Simulation summary

r2SCAN+rVV10 run on one Si atom on free-standing monolayer 1H-WS₂ with two S vacancies, one in each face and as close as they can be, at its landing spot on the sheet (remark: bonds of the sheet break open) finished: distance to the membrane center plane = 1.36 Å, Bader effective charge of Si = 0.36 e, magnetic moment on Si within the projector augmented-wave sphere = 0.00 μ_B, minimum Si(guest)–W(sheet) distance = 2.34 Å, maximum displacement of the membrane atoms = 0.32 Å, net spin magnetic moment μs = 0.00 μ_B
r2SCAN+rVV10 run on one Ga atom on free-standing monolayer 1H-MoS2 with three empty S columns about one ring, at its deepest site finished: atom-to-midplane distance of the sheet = 1.34 Å, QB(Ga) = 0.11 e, Hirshfeld spin population of Ga, N↑ − N↓ = 0.02 μ_B, total spin moment M_tot = 1 μ_B, r_min(Ga–Mo) = 2.52 Å
r2SCAN+rVV10 run on one Fe atom on free-standing monolayer h-BN with a six-atom hole (one ring) whose 6 rim atoms each carry one H, at the transition state for passing through finished: atom-to-midplane distance of the sheet = 0.38 Å, QB(Fe) = 0.46 e
r2SCAN+rVV10 run on single Re atom on freestanding 1T-ZrS₂ monolayer with two S vacancies at nearest sites on opposite faces, where the adatom comes to rest (remark: this method missed its lab check) finished: atom-to-midplane distance of the sheet = 1.57 Å
r2SCAN+rVV10 run on Cd single atom + 2 V_Se2 (adjacent columns) in free-standing 1H-MoSe₂ monolayer, where the adatom comes to rest (remark: this method missed its lab check) finished: atom-to-midplane distance of the sheet = 2.04 Å
r2SCAN+rVV10 run on one Cr atom on free-standing pristine monolayer MoS₂ in the 1H phase, under 6% biaxial tension, where the adatom comes to rest (remark: this method missed its lab check) finished: atom-to-midplane distance of the sheet = 2.80 Å
r2SCAN+rVV10 run on one Xe atom on free-standing graphene with a 16-atom hole (four rings, fused as in pyrene) whose 10 rim atoms are replaced by O, noncovalently adsorbed finished: distance to the membrane center plane = 0.23 Å, in-plane offset d∥ relative to the defect center = 0.02 Å, Bader effective charge of Xe = 0.01 e, minimum Xe(guest)–O(sheet) distance = 3.93 Å, maximum displacement of the membrane atoms = 0.00 Å, net spin magnetic moment μs = 0.00 μ_B
r2SCAN+rVV10 run on one Ne atom on free-standing graphene with a divacancy whose 4 rim atoms each carry one H, noncovalently adsorbed finished: distance to the membrane center plane = 2.48 Å, in-plane offset d∥ relative to the defect center = 1.54 Å, Bader effective charge of Ne = -0.01 e, minimum Ne(guest)–H(sheet) distance = 2.69 Å, minimum Ne(guest)–C(sheet) distance = 3.24 Å, maximum displacement of the membrane atoms = 0.01 Å
r2SCAN+rVV10 run on atomic hydrogen (one atom) on a freestanding monolayer h-BN nanosheet with a single B-site vacancy, at the maximum of the minimum-energy path through the sheet (remark: the top is no saddle, but the path's highest minimum) finished: distance to the membrane center plane = 0.36 Å, Bader effective charge of H = 0.49 e, magnetic moment on H within the projector augmented-wave sphere = 0.00 μ_B, minimum H(guest)–N(sheet) distance = 1.01 Å, maximum displacement of the membrane atoms = 0.71 Å, sheet deformation energy = 0.15 eV
r2SCAN+rVV10 run on one C atom on free-standing graphene with a single C vacancy whose 3 rim atoms are replaced by N, where it lands finished: distance to the membrane center plane = 0.00 Å, Bader effective charge of C = 1.56 e, magnetic moment on C within the projector augmented-wave sphere = 0.04 μ_B, minimum C(guest)–N(sheet) distance = 1.38 Å, maximum displacement of the membrane atoms = 0.24 Å, net spin magnetic moment μs = 1 μ_B